Calculated properties

Compound  Space group  Case  Functional  Remark  Result
FeMnO6Sc2  P31m, No. 157  -  r2SCAN+U  -  gain of the lowest order found, collinear or not, over the try's own 11.4 meV per magnetic atom; gain of a non-collinear order with the crystal held 12.6 meV per magnetic atom; angle between the nearest spins that lie on no one line 120 °; gain of a non-collinear order over the lowest collinear one 11.4 meV per magnetic atom; gain of a non-coplanar order over the lowest flat or collinear one 0.0 meV per magnetic atom; lead of the lowest order, collinear or not, over parallel spins 126 meV per magnetic atom
FeRhAl2  P4/mmm  -  r²SCAN  -  shear modulus 85 GPa; Young's modulus 216 GPa
Co5Mn2Sn  Amm2, No. 38  -  r²SCAN  -  magnetic moment 1.87 μB/atom
LaTaON2  Imma  (112) surface  r2SCAN+rVV10  -  surface energy 1.84 J/m2
Al2O5Zr  C2/c, No. 15  -  r²SCAN  -  shear modulus 115 GPa; Young's modulus 293 GPa
MnOsB2  P-6m2  -  r²SCAN  -  volume 9.9 Å³/atom
(CH3F)2(Cl2)  P2_1/c, No. 14  -  HSE06  -  theoretical least direct gap 4.58 eV
Li2BeCl4  Pmn21  -  r2SCAN0  -  theoretical band gap 8.82 eV
FeNZr2  P2_1/m, No. 11  -  r²SCAN  the magnetic order is undecided  magnetic moment 0.47 μB/atom
GeMoO5  P-1, No. 2  -  r2SCAN+rVV10  -  volume 10.7 Å³/atom
In2O4Sn  Pbca, No. 61  -  r2SCAN+rVV10  -  volume 15.1 Å³/atom
Sc2GeS5  Imm2  -  r2SCAN+rVV10  -  formation energy -1.51 eV/atom
GeMoO4  P-1, No. 2  -  r²SCAN  -  formation energy -1.94 eV/atom
CoIr4Mn3  P6_3/mmc, No. 194  -  r²SCAN  -  formation energy -0.26 eV/atom
Rb2NiSe3  Pnma  -  r²SCAN  -  formation energy -0.89 eV/atom
Br2Cl2Re  Fdd2, No. 43  -  r2SCAN+rVV10  -  volume 24.6 Å³/atom
Nb3Mn3ZnSi2  P-62m  (11-21) surface  r²SCAN  -  surface energy 2.07 J/m2
AlMn6Si  P4/mmm, No. 123  -  r²SCAN  -  formation energy -0.23 eV/atom
Al2Co  Fm-3m, No. 225  -  r²SCAN  -  bulk modulus 127 GPa
HfNNi2  P4/nmm, No. 129  -  r²SCAN  -  formation energy -0.51 eV/atom
Cs5AgS2  P21/c  (110) surface  r²SCAN  -  surface energy 0.17 J/m2
Sc2W  P4/nmm, No. 129  -  r²SCAN  the magnetic order is undecided  largest atomic moment 0.61 μB; magnetisation 0.31 T; size of the spin polarisation at Fermi level 34 %; lead of parallel spins over the best other order 0.0 meV per magnetic atom
AsCuF7Sr  P2_1/m, No. 11  -  r²SCAN  -  theoretical least direct gap 1.61 eV
CoGa4Mn  P4/mmm, No. 123  -  r²SCAN  -  theoretical band gap 0.00 eV